First-principles data

Zr3PdPt2In2Ga (Amm2)
functional: r2SCAN meta-GGA
reflectance (450 nm): 49 %
reflectance (550 nm): 56 %
reflectance (633 nm): 57 %
reflectance (650 nm): 56 %

YScAs (No. 139)
functional: r2SCAN meta-GGA
reflectance (450 nm): 33 %
reflectance (550 nm): 31 %
reflectance (633 nm): 38 %
reflectance (650 nm): 39 %

GdNi₂B₂C (No. 139)
functional: r2SCAN meta-GGA
reflectance (450 nm): 49 %
reflectance (550 nm): 50 %
reflectance (633 nm): 51 %
reflectance (650 nm): 51 %

RuCuZn₄ (No. 65)
functional: r2SCAN meta-GGA
reflectance (450 nm): 43 %
reflectance (550 nm): 47 %
reflectance (633 nm): 51 %
reflectance (650 nm): 51 %

BaSr₂Cu₂ (No. 127)
functional: r2SCAN meta-GGA
reflectance (450 nm): 51 %
reflectance (550 nm): 59 %
reflectance (633 nm): 59 %
reflectance (650 nm): 59 %

TaNbMoRh (No. 99)
functional: r2SCAN meta-GGA
reflectance (450 nm): 58 %
reflectance (550 nm): 64 %
reflectance (633 nm): 63 %
reflectance (650 nm): 62 %

BaMg₂CoH₈ (No. 164)
functional: r2SCAN meta-GGA
reflectance (450 nm): 7 %
reflectance (550 nm): 5 %
reflectance (633 nm): 10 %
reflectance (650 nm): 11 %

ZrNbPd₁₄ (No. 123)
functional: r2SCAN meta-GGA
reflectance (450 nm): 60 %
reflectance (550 nm): 63 %
reflectance (633 nm): 62 %
reflectance (650 nm): 63 %